Calculated properties

Formula & Symmetry & Functional & Zero-frequency permittivity ε(0) used in polaron modelling \\
\hline
CuNaSe & P4/nmm, tetragonal & r²SCAN & 14.5 \\
perovskite-type cadmium metagermanate & - & r²SCAN & 19.4 \\
Cr2AgYO8 & I-4, tetragonal & r²SCAN & 14.6 \\
ordered KScSe1.5S0.5 & R3m, rhombohedral & r2SCAN+rVV10 & 13.1 \\
BeMgSe2 & I-42d, tetragonal & r²SCAN & 7.6 \\
CsScO2 & R-3m & r²SCAN & 24.4 \\
zincblende magnesium selenide & - & r²SCAN & 6.7 \\
chalcopyrite AgAlSe2 & I-42d & r2SCAN+rVV10 & 8.4 \\
CaLiP & Pnma, orthorhombic & r2SCAN+rVV10 & 16.1 \\